Simulation summary

Calculations on Sn substituting for Ge in pyrite-type GeN2 [Pa-3] (1 in 8) with optB88-vdW (remark: doubtful: it includes the strain energy of another functional's geometry) yield a substitutional energy of 0.97 eV. Calculations on the (11-20) surface of BeCdHgS3 [P3m1] (3.9 Å film) with hybrid DFT (HSE06) yield a theoretical minimum direct energy gap of 3.261 eV. With SG4, we obtain for trigonal TaMo3Se7Te [No. 156] an average DOS within approximately ±0.4 eV of the Fermi level of 0.248 states/eV per atom. Calculations on Bi substituting for Te (Bi_Te) (next to 6 Li and 3 Na) in hexagonal NaLiTe [No. 189] (11.1% Bi doping) with DFT (r2SCAN) yield a theoretical maximum gap around the Fermi energy of 2.343 eV and a theoretical occupied-unoccupied gap of 0.000 eV. With PET-MAD-S 1.6 (machine-learned potential), we obtain for tetragonal Zr8Au [No. 139] (remark: doubtful: it relaxed to a cell whose proportions differ from the given one's by over 8%) a cell volume per atom of 22.2 Å³ per atom. Calculations on orthorhombic Ta7In [No. 65] with DFT-LDA yield an average DOS within approximately ±0.4 eV of the Fermi level of 0.846 states/eV per atom. With hybrid DFT (HSE06), we obtain for a neutral Hf vacancy (site 2 of 3) in Sc3Hf5N8 [R-3m] (32-atom cell, from the pure elements) (remark: doubtful: it includes the strain energy of another functional's geometry) a defect formation energy of 2.78 eV. Calculations on monoclinic Cs2SrSn2Se4 [No. 12] with DFT (r2SCAN) yield a theoretical band-gap energy of 1.02 eV.